{"formula": "Cu4Ga", "sg": "I-42m", "xc": "r2SCAN meta-GGA", "formation energy [eV per atom]": 0.2}
{"formula": "Hf3V4N7", "sg": "C2/m", "xc": "r2SCAN meta-GGA", "formation energy [eV per atom]": -1.5}
{"formula": "KBaAs", "sg": "F-43m", "xc": "DFT-LDA", "formation energy [eV per atom]": -0.8}
{"formula": "MgTiF6 (magnesium hexafluorotitanate)", "sg": "P-31c", "xc": "DFT (PBEsol)", "formation energy [eV per atom]": -3.5}
{"formula": "Ca4Ir2Pt2AlGa", "sg": "C2", "xc": "optPBE-vdW", "remark": "doubtful: it includes the strain energy of another functional's geometry", "formation energy [eV per atom]": -0.8}
{"formula": "La2Sc3GaN6", "sg": "Pm", "xc": "HSE06 hybrid DFT", "formation energy [eV per atom]": -1.3}
{"formula": "Ca3Sc3Sn2TaO14", "sg": "P321", "xc": "TPSS", "remark": "doubtful: it includes the strain energy of another functional's geometry", "formation energy [eV per atom]": -2.8}
{"formula": "TaWCo9Cu", "sg": "R3m", "xc": "MS0", "remark": "doubtful: it includes the strain energy of another functional's geometry", "formation energy [eV per atom]": -0.1}
{"formula": "In2AlP2As", "sg": "P3m1", "xc": "r2SCAN meta-GGA", "formation energy [eV per atom]": -0.5}
{"formula": "Li2InGaSe2Te2", "sg": "P1", "xc": "AM05", "remark": "doubtful: it includes the strain energy of another functional's geometry", "formation energy [eV per atom]": -0.7}
{"formula": "Ba3V2O7", "sg": "I4/mmm", "case": "spin-polarized, FM", "xc": "DFT (PBEsol)", "remark": "doubtful", "formation energy [eV per atom]": -2.8}
{"formula": "Ni5Mn3", "sg": "I4/mmm", "xc": "DFT-LDA", "remark": "doubtful: it includes the strain energy of another functional's geometry", "formation energy [eV per atom]": 0.2}